{"formula": "amorphous HfO2 surface with an OH density of 6.7 nm⁻²", "case": "reaction Hf(NMe2)4 → HfC8H24N4(H)* (in which the surface's O-H bond parts, with what it took from the surface in brackets; Hf(NMe2)4 = tetrakis(dimethylamido)hafnium) at a full inhibitor layer of 1-hexyne (bound by BuCCH + OH* → C6H9* + H2O; 5.0 per nm²), 1.19 nm² surface unit cell", "xc": "r2SCAN+rVV10", "remark": "not checked against measurements; a product has no bond to the surface, and might desorb; one patch of a glass that a learned potential made; the inhibitors move aside, over an unknown barrier", "reaction energy (from the separated reactants to the adsorbed products) [eV]": 1.87}